Relaxed structures from a DFT study of Ti on Zr's site next to interstitial O in ZrO2 (P21/c)

They can include metastable forms and reference structures, such as a clean host or a free molecule. Learned potentials proposed many of the starting structures, and made any amorphous part.

A periodic cell (O97TiZr47, charge +1, net moment 1 μB), relaxed in HSE06:
145
Lattice="-4.2653 -10.3944 -5.2491 4.2653 -10.3944 5.2491 -11.1837 5.1972 5.2491" pbc="T T T"
Zr -3.372 -10.174 -3.729
O -4.935 -9.048 -2.744
O -4.499 -11.719 -2.496
O -4.515 -6.502 -2.485
O -2.586 -9.465 -1.874
O -2.595 -14.665 -1.844
O -7.76 -9.482 -1.849
O -2.612 -4.27 -1.843
Zr -6.062 -10.608 -1.521
Zr -6.076 -5.396 -1.504
Zr -3.806 -13.201 -1.096
Zr -8.965 -8.015 -1.101
Zr -3.807 -8.011 -1.12
O -7.254 -12.081 -0.764
O -2.121 -12.057 -0.766
O -12.418 -6.916 -0.779
O -7.283 -6.853 -0.766
O -2.12 -6.865 -0.778
O -2.11 -17.244 -0.739
O -10.513 -3.927 -0.194
O -0.247 -19.515 -0.112
O -5.383 -14.309 -0.111
O -0.23 -14.312 -0.114
O -10.517 -9.127 -0.118
O -5.379 -9.11 -0.13
O -0.208 -9.116 -0.149
O -5.419 -3.913 -0.112
O -0.24 -3.924 -0.127
O -4.927 -11.646 0.143
O -10.089 -6.455 0.122
O -4.935 -6.448 0.121
O -3.016 -8.731 0.716
O -8.228 -3.477 0.67
O -3.044 -13.893 0.783
O -8.185 -8.696 0.781
O -13.34 -3.529 0.763
O -3.07 -3.495 0.782
Zr -1.351 -17.948 1.126
Zr -6.486 -12.774 1.12
Zr -1.345 -12.76 1.095
Zr -11.644 -7.581 1.106
Zr -6.492 -7.582 1.104
Zr -1.337 -7.563 1.072
Zr -11.665 -2.369 1.106
Zr -1.349 -2.374 1.101
Zr -6.483 -2.464 1.181
Zr 0.889 -15.356 1.532
Zr -4.271 -15.348 1.522
Zr -9.382 -10.173 1.541
Zr -4.234 -10.151 1.498
Zr 0.946 -10.179 1.494
Zr -9.38 -4.968 1.498
Zr -4.233 -4.993 1.528
Zr 0.901 -4.974 1.531
Zr -4.26 0.222 1.518
O -12.861 -6.121 1.846
O -7.692 -6.091 1.841
O -2.554 -6.114 1.846
O -2.574 -0.908 1.847
O -2.581 -16.455 1.889
O -7.668 -11.29 1.85
O -2.55 -11.298 1.88
O -7.737 -1.032 1.929
O -5.856 -14.29 2.526
O -0.695 -14.237 2.519
O -10.962 -9.063 2.507
O -5.792 -9.102 2.502
O -0.639 -9.057 2.476
O -10.951 -3.872 2.463
O -5.819 -3.874 2.51
O -0.673 -3.86 2.504
O -5.829 1.314 2.486
O -5.371 -16.934 2.745
O -0.188 -11.709 2.738
O -10.508 -6.528 2.743
O -0.221 -6.529 2.746
O -5.357 -11.86 2.83
O -10.516 -11.723 2.755
O -5.374 -6.539 2.75
O -10.531 -1.332 2.753
O -5.358 -1.348 2.757
O -3.377 -9.318 3.266
O -8.654 -14.703 3.409
O -3.573 -14.549 3.446
O -8.621 -9.493 3.414
O 1.673 -9.473 3.399
O -3.487 -4.294 3.406
O -8.6 -4.249 3.36
O -8.623 0.891 3.381
Zr -1.677 -10.477 3.634
Zr -6.971 -15.847 3.713
Zr -6.919 -10.658 3.747
Zr -12.075 -10.598 3.73
Zr -12.077 -5.411 3.708
Zr -6.942 -5.425 3.737
Zr -1.779 -5.411 3.73
Zr -12.086 -0.208 3.72
Zr -6.927 -0.225 3.745
Ti -4.87 -13.381 4.101
Zr -9.835 -8.018 4.147
Zr -9.829 -2.806 4.133
Zr -9.84 2.353 4.137
Zr -9.857 -13.219 4.155
Zr 0.444 -13.202 4.151
Zr -4.688 -8.002 4.153
Zr 0.502 -7.978 4.154
Zr -4.673 -2.817 4.177
O -3.206 -12.112 4.36
O -8.175 -12.087 4.472
O 2.123 -12.062 4.484
O -8.145 -6.883 4.471
O -2.997 -6.861 4.486
O -8.149 -1.667 4.51
O -3.425 -10.912 4.888
O -6.238 -9.155 5.118
O -1.063 -9.082 5.107
O -6.254 -3.936 5.13
O -0.8 -11.659 5.346
O -10.963 -11.652 5.389
O -5.852 -11.724 5.383
O -10.955 -6.456 5.363
O -5.808 -6.473 5.373
O -0.652 -6.431 5.374
O -10.961 -1.258 5.37
O -5.798 -1.266 5.387
O -10.97 3.928 5.371
O -9.074 -8.702 6.031
O -3.92 -8.693 6.028
O 1.227 -8.685 6.049
O -9.053 -3.518 6.005
O -3.923 -3.503 6.048
O -9.07 1.668 6.018
Zr -2.224 -7.568 6.344
Zr -7.365 -7.595 6.353
Zr -7.373 -2.37 6.362
Zr -5.113 -10.218 6.747
Zr -5.146 -4.98 6.778
O -8.609 -11.304 7.103
O -8.569 -6.111 7.094
O -3.445 -6.111 7.093
O -8.602 -0.926 7.127
O -6.691 -9.085 7.733
O -6.712 -3.868 7.757
O -6.253 -6.545 8
Zr -7.817 -5.418 8.981

A periodic cell (O97TiZr47), relaxed in HSE06:
145
Lattice="-4.2653 -10.3944 -5.2491 4.2653 -10.3944 5.2491 -11.1837 5.1972 5.2491" pbc="T T T"
Zr -3.385 -10.172 -3.74
O -4.954 -9.093 -2.74
O -4.485 -11.744 -2.506
O -4.451 -6.662 -2.412
O -2.605 -14.684 -1.843
O -7.755 -9.5 -1.849
O -2.7 -9.431 -1.806
Zr -6.071 -10.643 -1.535
Zr -6.019 -5.461 -1.495
Ti -3.914 -8.184 -1.169
Zr -3.815 -13.221 -1.1
Zr -8.964 -8.029 -1.091
O -2.103 -7.116 -1.028
O -2.111 -17.285 -0.775
O -7.265 -12.098 -0.768
O -2.125 -12.07 -0.775
O -7.284 -6.891 -0.778
O -12.415 -6.869 -0.742
O -5.349 -9.109 -0.212
O -2.298 -5.972 -0.179
O -0.234 -19.521 -0.12
O -5.362 -14.318 -0.096
O -0.231 -14.316 -0.13
O -10.54 -9.127 -0.113
O -0.251 -9.135 -0.114
O -10.525 -3.921 -0.109
O -5.356 -3.945 -0.137
O -0.192 -3.912 -0.133
O -4.933 -11.646 0.119
O -10.08 -6.46 0.139
O -4.967 -6.492 0.148
O -3.106 -8.651 0.654
O -3.035 -13.896 0.789
O -8.185 -8.728 0.764
O -13.353 -3.492 0.797
O -8.184 -3.505 0.778
O -3.016 -3.549 0.767
Zr -1.34 -17.98 1.114
Zr -6.487 -12.778 1.108
Zr -1.343 -12.778 1.103
Zr -11.653 -7.565 1.119
Zr -6.503 -7.564 1.103
Zr -1.4 -7.548 1.079
Zr -11.641 -2.368 1.091
Zr -6.471 -2.399 1.097
Zr -1.341 -2.391 1.098
Zr -4.228 -15.372 1.549
Zr 0.916 -15.349 1.5
Zr -9.403 -10.178 1.522
Zr -4.234 -10.152 1.489
Zr 0.884 -10.162 1.523
Zr -9.406 -4.963 1.533
Zr -4.203 -5.043 1.525
Zr 0.89 -4.988 1.519
Zr -4.253 0.216 1.52
O -7.705 -11.313 1.844
O -2.541 -11.272 1.824
O -7.726 -6.111 1.848
O -7.687 -0.921 1.843
O -2.561 -0.928 1.847
O -2.512 -16.496 1.853
O -12.87 -6.07 1.875
O -2.692 -6.32 2.134
O -5.811 -14.266 2.517
O -0.663 -14.297 2.497
O -10.967 -9.055 2.505
O -5.806 -9.075 2.456
O -0.686 -9.034 2.49
O -10.997 -3.855 2.515
O -5.793 -3.896 2.482
O -0.681 -3.883 2.498
O -5.819 1.316 2.513
O -5.353 -11.729 2.738
O -0.229 -11.735 2.746
O -0.222 -6.51 2.739
O -5.364 -1.354 2.748
O -10.5 -1.33 2.726
O -5.365 -16.927 2.761
O -10.524 -11.725 2.755
O -10.542 -6.512 2.76
O -5.405 -6.541 2.774
O 1.731 -14.556 3.278
O -8.636 -14.679 3.422
O -3.469 -14.698 3.418
O -8.621 -9.477 3.384
O 1.65 -9.487 3.402
O -3.456 -9.438 3.36
O -8.643 -4.277 3.398
O -3.456 -4.269 3.395
O -8.627 0.908 3.406
Zr -6.93 -15.806 3.744
Zr -12.094 -10.616 3.728
Zr -6.923 -10.612 3.707
Zr -1.785 -10.605 3.721
Zr -12.095 -5.409 3.745
Zr -6.942 -5.409 3.724
Zr -6.933 -0.231 3.727
Zr -12.049 -0.139 3.656
Zr -1.792 -5.441 3.773
Zr -4.678 -13.216 4.147
Zr 0.463 -13.223 4.144
Zr -9.84 -8.014 4.133
Zr 0.453 -8.009 4.146
Zr -4.686 -2.84 4.141
Zr -9.842 -13.207 4.153
Zr -4.675 -8.001 4.151
Zr -9.864 -2.806 4.153
Zr -9.819 2.39 4.153
O -8.139 -12.086 4.458
O -2.987 -12.078 4.459
O 2.146 -12.07 4.489
O -8.154 -6.872 4.469
O -8.152 -1.692 4.471
O -3.044 -6.828 4.613
O -6.243 -9.117 5.101
O -1.112 -9.126 5.125
O -6.262 -3.927 5.121
O -10.971 -1.291 5.346
O -10.967 -11.657 5.39
O -5.8 -11.655 5.356
O -0.654 -11.663 5.372
O -10.968 -6.458 5.368
O -5.822 -6.457 5.39
O -0.649 -6.47 5.391
O -5.812 -1.269 5.374
O -10.959 3.941 5.374
O -9.066 -8.712 5.971
O -3.907 -8.732 6.023
O 1.225 -8.708 6.03
O -9.082 -3.511 6.026
O -3.916 -3.53 6.033
O -9.075 1.702 6.049
Zr -7.383 -7.564 6.338
Zr -7.381 -2.382 6.345
Zr -2.231 -7.572 6.385
Zr -5.111 -10.186 6.758
Zr -5.132 -4.98 6.788
O -8.558 -11.252 7.045
O -8.601 -6.111 7.097
O -8.591 -0.908 7.094
O -3.459 -6.132 7.162
O -6.685 -9.058 7.736
O -6.704 -3.864 7.751
O -6.264 -6.531 8.006
Zr -7.831 -5.421 8.973

A periodic cell (O97TiZr47, charge -2), relaxed in HSE06:
145
Lattice="-4.2653 -10.3944 -5.2491 4.2653 -10.3944 5.2491 -11.1837 5.1972 5.2491" pbc="T T T"
Zr -3.371 -10.162 -3.704
O -4.956 -9.065 -2.727
O -4.486 -11.735 -2.488
O -4.489 -6.521 -2.477
O -2.595 -9.474 -1.852
O -2.588 -14.707 -1.841
O -7.855 -9.672 -1.813
O -2.562 -4.293 -1.847
Zr -6.072 -10.633 -1.507
Zr -6.19 -5.444 -1.398
Zr -8.943 -8.055 -1.167
Zr -3.796 -13.21 -1.101
Zr -3.855 -8.007 -1.082
O -7.07 -7.282 -1.118
O -2.1 -17.281 -0.764
O -7.253 -12.152 -0.808
O -2.097 -12.091 -0.798
O -12.385 -6.892 -0.779
O -2.1 -6.905 -0.782
O -0.192 -14.309 -0.155
O -10.528 -3.937 -0.175
O -0.22 -19.512 -0.09
O -5.374 -14.332 -0.136
O -10.542 -9.16 -0.137
O -5.371 -9.173 -0.099
O -0.199 -9.136 -0.141
O -0.208 -3.956 -0.109
O -5.334 -3.9 -0.143
O -4.933 -11.678 0.131
O -10.019 -6.504 0.108
O -4.858 -6.51 0.163
O -7.267 -5.549 0.505
O -8.221 -8.701 0.729
O -3.048 -13.874 0.779
O -3.025 -8.719 0.779
O -13.315 -3.512 0.787
O -3.03 -3.529 0.787
O -8.33 -3.277 0.877
Zr -6.517 -12.777 1.081
Zr -1.336 -12.767 1.102
Zr -11.612 -7.556 1.105
Zr -1.341 -7.581 1.082
Zr -6.603 -7.467 1.061
Zr -11.577 -2.439 1.111
Zr -6.498 -2.38 1.099
Zr -1.349 -2.4 1.112
Zr -1.365 -17.93 1.159
Zr -4.261 -15.352 1.508
Zr 0.905 -15.383 1.546
Zr -9.406 -10.174 1.5
Zr 0.907 -10.193 1.543
Zr -4.275 -10.149 1.528
Zr -9.034 -5.129 1.477
Zr -4.307 -4.975 1.536
Zr 0.917 -4.999 1.521
Zr -4.256 0.19 1.515
O -2.544 -16.412 1.82
O -7.698 -11.277 1.822
O -2.55 -11.285 1.83
O -12.861 -6.101 1.827
O -2.557 -6.123 1.847
O -2.53 -0.897 1.818
O -7.658 -0.82 1.805
O -5.847 -14.246 2.47
O -0.648 -14.245 2.49
O -10.957 -9.073 2.482
O -0.652 -9.064 2.49
O -5.815 -9.003 2.513
O -7.956 -6.681 2.461
O -10.861 -3.9 2.506
O -0.652 -3.881 2.503
O -5.769 -3.787 2.456
O -5.828 1.35 2.479
O -5.362 -16.913 2.726
O -5.383 -11.705 2.749
O -0.202 -6.538 2.736
O -10.477 -1.363 2.743
O -5.38 -1.323 2.742
O -10.5 -11.739 2.753
O -0.218 -11.72 2.754
O -10.561 -6.552 2.757
O -5.49 -6.416 2.829
O -8.648 -14.7 3.406
O -3.546 -14.666 3.406
O -8.631 -9.469 3.401
O -3.5 -9.479 3.417
O 1.67 -9.472 3.437
O -8.439 -4.389 3.387
O -3.479 -4.307 3.407
O -8.635 0.894 3.423
Zr -6.921 -15.8 3.723
Zr -12.062 -10.619 3.726
Zr -6.943 -10.594 3.726
Zr -1.798 -10.611 3.714
Zr -12.068 -5.405 3.699
Zr -1.79 -5.422 3.702
Zr -12.063 -0.263 3.721
Zr -6.928 -0.226 3.719
Ti -7.077 -5.644 3.846
Zr 0.463 -13.235 4.141
Zr -9.805 -7.985 4.134
Zr -4.736 -7.987 4.136
Zr -9.789 -2.895 4.099
Zr -4.742 -2.873 4.122
Zr -9.825 -13.216 4.167
Zr -4.723 -13.175 4.155
Zr 0.463 -8.006 4.161
Zr -9.824 2.367 4.183
O -2.98 -12.102 4.431
O -8.116 -1.74 4.426
O -8.126 -12.097 4.458
O 2.161 -12.094 4.505
O -3.012 -6.888 4.454
O -8.25 -6.692 4.784
O -6.292 -9.113 5.135
O -1.118 -9.122 5.111
O -6.278 -4.021 5.105
O -10.957 -11.655 5.389
O -0.657 -11.654 5.362
O -5.821 -11.626 5.363
O -10.962 -6.457 5.387
O -5.862 -6.507 5.395
O -0.669 -6.458 5.355
O -10.922 -1.296 5.354
O -5.808 -1.3 5.372
O -10.952 3.925 5.394
O -9.058 -8.724 6.028
O -3.961 -8.668 6.03
O -9.047 -3.561 5.998
O -3.961 -3.509 6.033
O -9.06 1.692 6.049
O 1.193 -8.664 6.084
Zr -2.24 -7.568 6.33
Zr -7.362 -2.42 6.332
Zr -7.383 -7.587 6.453
Zr -5.125 -10.171 6.771
Zr -5.154 -4.987 6.76
O -8.554 -11.333 7.096
O -3.44 -6.097 7.078
O -8.565 -0.935 7.079
O -8.624 -6.15 7.233
O -6.687 -9.086 7.788
O -6.713 -3.877 7.757
O -6.247 -6.54 8.035
Zr -7.82 -5.421 9.027

A periodic cell (O97TiZr47, charge +1, net moment 1 μB), relaxed in DD-r2SCAN (20.6% exact exchange):
145
Lattice="-4.2734 -10.3983 -5.2344 4.2734 -10.3983 5.2344 -11.1317 5.1992 5.2344" pbc="T T T"
Zr -3.378 -10.188 -3.72
O -4.939 -9.055 -2.731
O -4.488 -11.73 -2.498
O -4.506 -6.51 -2.486
O -2.601 -9.495 -1.854
O -2.609 -14.695 -1.825
O -7.76 -9.51 -1.827
O -2.626 -4.299 -1.821
Zr -6.049 -10.612 -1.52
Zr -6.065 -5.395 -1.503
Zr -3.801 -13.207 -1.096
Zr -8.944 -8.016 -1.099
Zr -3.803 -8.014 -1.118
O -2.09 -17.277 -0.756
O -7.219 -12.113 -0.784
O -2.102 -12.087 -0.785
O -12.367 -6.946 -0.798
O -7.253 -6.875 -0.782
O -2.101 -6.894 -0.797
O -10.491 -3.933 -0.186
O -0.254 -19.53 -0.107
O -5.375 -14.321 -0.105
O -0.235 -14.325 -0.111
O -10.493 -9.137 -0.113
O -5.373 -9.121 -0.125
O -0.214 -9.127 -0.146
O -5.41 -3.92 -0.109
O -0.246 -3.933 -0.123
O -4.904 -11.654 0.133
O -10.052 -6.46 0.114
O -4.913 -6.454 0.113
O -3.018 -8.723 0.727
O -8.212 -3.471 0.679
O -3.043 -13.887 0.789
O -8.174 -8.682 0.796
O -13.315 -3.513 0.777
O -3.074 -3.479 0.797
Zr -1.342 -17.964 1.121
Zr -6.46 -12.787 1.115
Zr -1.334 -12.777 1.089
Zr -11.604 -7.594 1.101
Zr -6.467 -7.593 1.1
Zr -1.328 -7.577 1.066
Zr -11.623 -2.383 1.099
Zr -1.339 -2.385 1.096
Zr -6.461 -2.474 1.175
Zr -4.254 -15.359 1.519
Zr 0.892 -15.373 1.525
Zr -9.349 -10.186 1.534
Zr -4.22 -10.169 1.494
Zr 0.948 -10.193 1.488
Zr -9.348 -4.981 1.494
Zr -4.216 -5.005 1.522
Zr 0.903 -4.986 1.524
Zr -4.244 0.212 1.512
O -7.62 -11.276 1.823
O -12.8 -6.106 1.818
O -7.646 -6.077 1.818
O -2.525 -6.102 1.821
O -2.543 -0.891 1.82
O -2.555 -16.447 1.868
O -2.524 -11.297 1.859
O -7.698 -1.029 1.919
O -5.834 -14.29 2.529
O -0.688 -14.245 2.514
O -10.927 -9.069 2.504
O -5.774 -9.105 2.5
O -0.632 -9.063 2.471
O -10.917 -3.877 2.461
O -5.799 -3.879 2.509
O -0.669 -3.865 2.501
O -5.809 1.312 2.483
O -5.336 -16.943 2.731
O -10.467 -11.734 2.74
O -0.171 -11.72 2.724
O -10.459 -6.537 2.728
O -5.339 -6.547 2.736
O -0.202 -6.538 2.731
O -5.324 -1.354 2.741
O -10.482 -1.34 2.735
O -5.317 -11.861 2.812
O -3.365 -9.343 3.265
O -8.633 -14.736 3.418
O -3.554 -14.557 3.446
O -8.597 -9.523 3.421
O 1.666 -9.503 3.407
O -8.576 -4.274 3.366
O -3.479 -4.321 3.414
O -8.599 0.868 3.385
Zr -1.658 -10.486 3.624
Zr -6.935 -15.852 3.704
Zr -6.883 -10.662 3.732
Zr -12.025 -10.602 3.718
Zr -12.027 -5.412 3.695
Zr -6.904 -5.428 3.726
Zr -1.758 -5.413 3.719
Zr -12.035 -0.209 3.707
Zr -6.89 -0.226 3.735
Ti -4.845 -13.376 4.098
Zr -9.815 -13.223 4.142
Zr 0.459 -13.208 4.138
Zr -9.791 -8.021 4.133
Zr -4.658 -8.006 4.139
Zr 0.514 -7.981 4.14
Zr -9.786 -2.807 4.121
Zr -9.797 2.354 4.123
Zr -4.644 -2.819 4.162
O -8.116 -12.119 4.437
O -3.179 -12.113 4.352
O -8.086 -6.913 4.439
O 2.151 -12.094 4.451
O -2.956 -6.888 4.457
O -8.094 -1.691 4.483
O -3.398 -10.915 4.891
O -6.204 -9.171 5.109
O -1.047 -9.093 5.095
O -6.223 -3.944 5.121
O -0.772 -11.669 5.323
O -10.895 -6.462 5.341
O -10.901 -1.263 5.347
O -10.909 3.926 5.348
O -10.903 -11.66 5.366
O -5.799 -11.745 5.354
O -5.762 -6.48 5.352
O -0.621 -6.436 5.352
O -5.751 -1.269 5.365
O -9.039 -8.689 6.031
O -3.894 -8.692 6.024
O 1.23 -8.672 6.05
O -9.019 -3.503 6.006
O -3.904 -3.487 6.049
O -9.035 1.684 6.016
Zr -7.317 -7.609 6.334
Zr -2.19 -7.581 6.325
Zr -7.324 -2.381 6.343
Zr -5.072 -10.235 6.727
Zr -5.105 -4.992 6.758
O -8.539 -11.292 7.06
O -8.5 -6.098 7.054
O -3.39 -6.097 7.055
O -8.534 -0.911 7.089
O -6.647 -9.092 7.715
O -6.669 -3.872 7.74
O -6.196 -6.555 7.97
Zr -7.758 -5.42 8.955

A periodic cell (O97TiZr47), relaxed in DD-r2SCAN (20.6% exact exchange):
145
Lattice="-4.2734 -10.3983 -5.2344 4.2734 -10.3983 5.2344 -11.1317 5.1992 5.2344" pbc="T T T"
Zr -3.392 -10.176 -3.729
O -4.958 -9.088 -2.724
O -4.473 -11.747 -2.507
O -4.437 -6.658 -2.42
O -2.621 -14.711 -1.823
O -7.756 -9.526 -1.827
O -2.708 -9.437 -1.791
Zr -6.058 -10.642 -1.532
Zr -6.006 -5.459 -1.497
Ti -3.915 -8.172 -1.161
Zr -3.81 -13.22 -1.101
Zr -8.945 -8.027 -1.09
O -2.106 -7.116 -1.035
O -2.092 -17.313 -0.796
O -7.23 -12.124 -0.786
O -2.11 -12.091 -0.793
O -12.366 -6.893 -0.76
O -7.25 -6.915 -0.799
O -5.344 -9.115 -0.204
O -2.295 -5.975 -0.174
O -0.242 -19.531 -0.116
O -5.354 -14.326 -0.093
O -0.24 -14.324 -0.127
O -10.519 -9.133 -0.109
O -0.258 -9.138 -0.112
O -5.344 -3.955 -0.133
O -10.501 -3.925 -0.107
O -0.199 -3.916 -0.133
O -4.911 -11.649 0.11
O -10.043 -6.462 0.13
O -4.936 -6.51 0.129
O -3.104 -8.643 0.658
O -3.039 -13.878 0.802
O -8.174 -8.71 0.777
O -13.326 -3.474 0.805
O -8.172 -3.486 0.79
O -3.01 -3.544 0.772
Zr -1.329 -17.992 1.106
Zr -6.463 -12.789 1.102
Zr -1.333 -12.787 1.098
Zr -11.615 -7.573 1.114
Zr -6.476 -7.575 1.094
Zr -1.392 -7.556 1.074
Zr -11.603 -2.375 1.085
Zr -6.446 -2.408 1.092
Zr -1.33 -2.398 1.091
Zr -4.211 -15.383 1.542
Zr 0.915 -15.363 1.493
Zr -9.372 -10.188 1.515
Zr -4.216 -10.162 1.482
Zr 0.886 -10.172 1.515
Zr -4.18 -5.058 1.515
Zr -9.374 -4.972 1.524
Zr 0.892 -4.995 1.51
Zr -4.236 0.209 1.514
O -2.481 -16.48 1.824
O -7.66 -11.297 1.817
O -2.51 -11.256 1.799
O -7.68 -6.094 1.818
O -7.642 -0.903 1.818
O -2.531 -0.91 1.822
O -12.814 -6.052 1.85
O -2.672 -6.324 2.129
O -5.792 -14.269 2.512
O -0.659 -14.298 2.493
O -10.934 -9.057 2.501
O -5.786 -9.078 2.453
O -0.681 -9.036 2.486
O -10.962 -3.854 2.51
O -5.771 -3.899 2.475
O -0.677 -3.884 2.493
O -5.799 1.317 2.51
O -5.331 -16.935 2.746
O -10.476 -11.732 2.737
O -5.318 -11.735 2.721
O -0.21 -11.741 2.73
O -10.496 -6.515 2.743
O -0.204 -6.514 2.723
O -5.33 -1.358 2.732
O -10.455 -1.332 2.711
O -5.372 -6.546 2.753
O 1.73 -14.575 3.273
O -8.614 -14.706 3.427
O -3.46 -14.724 3.422
O -8.6 -9.503 3.389
O -3.444 -9.456 3.362
O 1.643 -9.512 3.407
O -8.619 -4.301 3.403
O -3.445 -4.289 3.394
O -8.604 0.886 3.413
Zr -12.002 -0.137 3.643
Zr -6.895 -15.807 3.732
Zr -12.044 -10.615 3.713
Zr -6.887 -10.611 3.694
Zr -1.763 -10.604 3.708
Zr -12.049 -5.402 3.731
Zr -6.905 -5.407 3.708
Zr -6.897 -0.227 3.715
Zr -1.769 -5.44 3.763
Zr -9.799 -13.207 4.137
Zr -4.649 -13.216 4.132
Zr 0.477 -13.225 4.129
Zr -9.799 -8.012 4.118
Zr -4.646 -7.998 4.137
Zr 0.467 -8.008 4.132
Zr -9.819 -2.804 4.137
Zr -4.657 -2.838 4.125
Zr -9.778 2.396 4.138
O -8.083 -12.112 4.423
O -2.945 -12.103 4.426
O -8.098 -6.896 4.433
O -8.096 -1.715 4.438
O 2.171 -12.094 4.459
O -3.006 -6.845 4.592
O -6.212 -9.123 5.088
O -1.096 -9.132 5.115
O -6.231 -3.932 5.109
O -5.756 -11.659 5.333
O -0.623 -11.669 5.349
O -10.91 -6.458 5.344
O -10.917 -1.29 5.322
O -5.767 -1.269 5.35
O -10.908 -11.66 5.362
O -5.777 -6.458 5.364
O -0.618 -6.471 5.368
O -10.9 3.945 5.35
O -9.032 -8.697 5.965
O -3.887 -8.717 6.022
O 1.23 -8.691 6.03
O -9.048 -3.492 6.024
O -3.895 -3.514 6.029
O -9.044 1.725 6.049
Zr -7.337 -7.574 6.316
Zr -7.334 -2.388 6.324
Zr -2.198 -7.58 6.367
Zr -5.071 -10.196 6.736
Zr -5.093 -4.989 6.765
O -8.493 -11.241 7.006
O -8.536 -6.096 7.057
O -3.408 -6.116 7.126
O -8.524 -0.887 7.051
O -6.64 -9.059 7.715
O -6.663 -3.865 7.732
O -6.208 -6.535 7.974
Zr -7.773 -5.418 8.946

A periodic cell (O97TiZr47, charge -2), relaxed in DD-r2SCAN (20.6% exact exchange):
145
Lattice="-4.2734 -10.3983 -5.2344 4.2734 -10.3983 5.2344 -11.1317 5.1992 5.2344" pbc="T T T"
Zr -3.383 -10.167 -3.696
O -4.964 -9.064 -2.714
O -4.483 -11.737 -2.489
O -4.483 -6.521 -2.479
O -2.606 -14.726 -1.823
O -7.861 -9.691 -1.795
O -2.614 -9.492 -1.833
O -2.58 -4.306 -1.83
Zr -6.067 -10.626 -1.505
Zr -6.177 -5.435 -1.401
Zr -8.923 -8.048 -1.171
Zr -3.796 -13.206 -1.102
Zr -3.855 -8.002 -1.082
O -7.047 -7.286 -1.139
O -2.087 -17.302 -0.781
O -7.227 -12.175 -0.828
O -2.086 -12.109 -0.815
O -12.345 -6.913 -0.8
O -2.089 -6.923 -0.798
O -0.197 -14.306 -0.154
O -10.509 -3.941 -0.168
O -0.234 -19.515 -0.084
O -5.373 -14.335 -0.132
O -10.523 -9.161 -0.136
O -5.371 -9.172 -0.094
O -0.21 -9.135 -0.139
O -0.222 -3.956 -0.104
O -5.329 -3.899 -0.136
O -4.918 -11.676 0.121
O -9.991 -6.504 0.097
O -4.844 -6.506 0.154
O -7.251 -5.556 0.503
O -8.208 -8.688 0.727
O -3.055 -13.856 0.788
O -3.032 -8.701 0.792
O -13.294 -3.49 0.799
O -3.04 -3.507 0.805
O -8.319 -3.273 0.884
Zr -6.5 -12.784 1.074
Zr -1.33 -12.776 1.093
Zr -11.579 -7.56 1.097
Zr -1.335 -7.587 1.076
Zr -6.583 -7.473 1.058
Zr -11.544 -2.44 1.104
Zr -6.484 -2.39 1.095
Zr -1.346 -2.402 1.109
Zr -1.362 -17.939 1.155
Zr -4.249 -15.359 1.499
Zr 0.903 -15.386 1.536
Zr -9.379 -10.177 1.489
Zr -4.263 -10.157 1.521
Zr 0.905 -10.199 1.536
Zr -9.018 -5.136 1.474
Zr -4.298 -4.981 1.532
Zr 0.915 -5.002 1.514
Zr -4.245 0.188 1.506
O -2.519 -16.394 1.792
O -7.659 -11.257 1.796
O -2.527 -11.27 1.806
O -12.81 -6.081 1.801
O -2.536 -6.103 1.823
O -2.506 -0.869 1.793
O -7.621 -0.802 1.778
O -0.653 -14.25 2.489
O -5.834 -14.246 2.467
O -10.923 -9.066 2.476
O -0.652 -9.065 2.486
O -5.8 -9.003 2.508
O -7.935 -6.692 2.462
O -10.833 -3.897 2.5
O -0.652 -3.878 2.5
O -5.769 -3.799 2.46
O -5.814 1.354 2.474
O -5.336 -16.918 2.707
O -10.456 -11.738 2.737
O -5.356 -11.71 2.732
O -0.206 -11.727 2.737
O -10.52 -6.543 2.736
O -0.189 -6.54 2.719
O -10.437 -1.361 2.726
O -5.353 -1.331 2.722
O -5.466 -6.42 2.81
O -8.63 -14.722 3.413
O -3.541 -14.686 3.403
O -8.605 -9.478 3.398
O -3.498 -9.505 3.425
O 1.658 -9.491 3.445
O -8.416 -4.394 3.382
O -3.479 -4.327 3.415
O -8.616 0.875 3.427
Zr -6.891 -15.799 3.71
Zr -12.014 -10.609 3.715
Zr -6.911 -10.589 3.711
Zr -1.783 -10.611 3.702
Zr -12.024 -5.397 3.685
Zr -1.775 -5.417 3.689
Zr -12.02 -0.254 3.708
Zr -6.896 -0.218 3.704
Ti -7.037 -5.63 3.833
Zr -4.699 -13.176 4.139
Zr 0.47 -13.23 4.129
Zr -9.75 -7.964 4.113
Zr -4.713 -7.984 4.123
Zr 0.471 -8 4.147
Zr -9.749 -2.886 4.084
Zr -4.721 -2.867 4.108
Zr -9.789 -13.21 4.153
Zr -9.787 2.375 4.168
O -8.078 -12.115 4.425
O -2.947 -12.128 4.401
O -2.976 -6.911 4.42
O -8.065 -1.754 4.396
O 2.18 -12.115 4.479
O -8.205 -6.676 4.777
O -6.268 -9.113 5.123
O -1.107 -9.125 5.099
O -6.255 -4.026 5.093
O -0.635 -11.655 5.338
O -5.783 -11.625 5.339
O -0.646 -6.455 5.33
O -10.867 -1.292 5.33
O -5.769 -1.295 5.347
O -10.903 -11.652 5.365
O -10.908 -6.452 5.361
O -5.818 -6.504 5.37
O -10.898 3.932 5.371
O -9.021 -8.704 6.019
O -3.947 -8.648 6.03
O -9.014 -3.543 5.993
O -3.951 -3.483 6.033
O -9.031 1.714 6.045
O 1.19 -8.642 6.084
Zr -2.213 -7.573 6.31
Zr -7.32 -2.421 6.313
Zr -7.339 -7.586 6.435
Zr -5.091 -10.178 6.749
Zr -5.12 -4.991 6.74
O -3.393 -6.074 7.036
O -8.504 -0.913 7.042
O -8.495 -11.313 7.057
O -8.567 -6.136 7.209
O -6.676 -3.871 7.741
O -6.648 -9.084 7.77
O -6.195 -6.538 8.004
Zr -7.768 -5.414 9.004
